First-principles data

[PBEsol on HSE06 geometries] IGZO [P2/m, monoclinic], Ga-site Co (Co_{Ga}), Ga and Zn ordered in rows, charge +1, spin 3/2, about Cs symmetry, nucleus: In with 6 O at 2.15 to 2.31 Å, 3.68 Å from the atom with the most spin (remark: the ground state is unsure; the isotropic part lacks core polarization): isotropic hyperfine coupling constant a_iso for ¹¹⁵In = -2.20 MHz, ¹¹⁵In dipolar hyperfine coupling T (A∥ = A_iso + 2T) = 0.25 MHz
[r2SCAN on HSE06 geometries] bixbyite indium(III) oxide [Ia-3, cubic], complex of O-site N and interstitial H (N_{O}–Hᵢ), charge +1, spin 1/2, about C1 symmetry, nucleus: In with 4 O at 2.07 to 2.23 Å and 1 N at 2.15 Å, 2.15 Å from the atom with the most spin (remark: this charge is never the stable one; the isotropic part lacks core polarization): isotropic hyperfine coupling constant a_iso for ¹¹⁵In = -202 MHz, ¹¹⁵In dipolar hyperfine coupling T (A∥ = A_iso + 2T) = -4.12 MHz
[r2SCAN on HSE06 geometries] zinc-blende indium(III) phosphide, missing P atom (v_{P}), charge 0, spin 1/2, about D2d symmetry, nucleus: In with 4 P at 2.56 to 2.57 Å, 4.33 Å from the atom with the most spin, mean of 8 alike (remark: this charge is never the stable one; a mean over unlike nuclei or directions; the isotropic part lacks core polarization; in a test radical the isotropic part was over 25% off the all-electron value): isotropic hyperfine coupling constant a_iso for ¹¹⁵In = 63.5 MHz, ¹¹⁵In dipolar hyperfine coupling T (A∥ = A_iso + 2T) = 4.18 MHz
[HSE06] monoclinic hafnia, Hf-site In (In_{Hf}), charge 0, spin 1/2, about C1 symmetry, nucleus: In with 7 O at 2.09 to 2.49 Å, part of the defect, 2.49 Å from the atom with the most spin (remark: a lower, rearranged state exists; the isotropic part lacks core polarization): isotropic hyperfine coupling constant a_iso for ¹¹⁵In = -130 MHz, ¹¹⁵In dipolar hyperfine coupling T (A∥ = A_iso + 2T) = 2.83 MHz
[DD-PBE0 on HSE06 geometries] diamond cubic silicon, complex of a Ga substitutional and an In substitutional (Ga_{Si}–In_{Si}), charge -1, spin 1/2, about C3v symmetry, nucleus: In with 3 Si at 2.52 Å and 1 Ga at 2.68 Å, part of the defect, 2.68 Å from the atom with the most spin (remark: the isotropic part lacks core polarization): isotropic hyperfine coupling constant a_iso for ¹¹⁵In = 87.0 MHz, ¹¹⁵In dipolar hyperfine coupling T (A∥ = A_iso + 2T) = 122 MHz